Computed values

crystal	system	functional	remark	O 1s XPS binding energy shift (initial-state approximation) referenced to the mean of all O sites in the defect-free film [eV]	initial-state ΔBE(O 1s) vs. the same atom without the defect [eV]
InGaZnO4 in the amorphous state	O atom (bonded to 1 In, 1 Ga and 2 Zn; 2.80 Å from the defect) at an O vacancy holding two H (charge +2; as one H on metal and a hydroxyl; the missing O was bonded to 3 In and 1 Zn; nearest metals In at 2.0 Å, In at 2.3 Å, In at 2.4 Å, Zn at 2.4 Å and Zn at 3.0 Å)	r²SCAN	not checked against measurements; a learned potential made the glass; without the cell's charged background, about 0.2 eV higher per unit of positive charge; with the core hole its sign may differ	-0.08	0.14